Computed values

With DFT-PBEsol, we obtain for Mg2InGa3O8 (R-3m) ((0001) in-plane biaxial strain of +1.6%, no out-of-plane cell relaxation) a strain energy per atom of 6.148 meV/atom and a half-trace of the in-plane stress tensor (compression negative) of 5.797 GPa.

Calculations on Ti3Co3GeSi2 (P-62m) with DFT-PBE yield a V/N of 13.3 Å^3/atom.

With SCAN, we obtain for ordered MnS0.5Te0.5 (R-3m) a total magnetic moment per atom of 0.00 μB/atom.

Calculations on Pt3TeSe5 (Cm) ((010)-plane biaxial strain: +0.8%) with PBE+D3(BJ) yield a V/N of 20.7 Å^3/atom.

With DFT-PBE, we obtain for ordered In0.5Ga1.5O3 (Cm) ((010)-plane biaxial strain: -3%) a strain energy per atom of 19.00 meV/atom and a half-trace of the in-plane stress tensor (compression negative) of -8.717 GPa.

With MACE-MPA-0 (machine-learned potential), we obtain for K3TaNb2O9 (P4mm) (+3% uniaxial strain along [110], other dimensions held) a strain energy per atom of 10.33 meV/atom and a uniaxial stress σ (positive in tension) of 8.008 GPa.

Calculations on PdNi5GeSi5 (Pmm2) with LAK yield an average DOS within approximately ±0.4 eV of the Fermi level of 0.261 states/eV per atom.

Calculations on In4AsP3 (P1) (Cm order with 42% unlike pairs) with GFN1-xTB (tight binding) yield a V/N of 26.9 Å^3/atom.

Calculations on MoCl (R-3m) with vdW-DF-C09 yield an average DOS within approximately ±0.2 eV of the Fermi level of 1.034 states/eV per atom and an average v_F of 2.335 10⁵ m/s.

With DFT-PBE, we obtain for CdPbS2 (P-4m2) (remark: without LO-TO splitting) a highest phonon wavenumber at q = 0 (without LO–TO splitting) of 249 1/cm.

Calculations on GaP (F-43m) (on the lattice of InP) with PET-OMAD-S (machine-learned potential) yield a compression modulus of 22 GPa. As measured, unstrained GaP (zincblende, F-43m) has a bulk modulus of 88.7 GPa.

With PBE+U, we obtain for Ba3VRhO6 (C2/c) a formation energy of -2.57 eV atom⁻¹.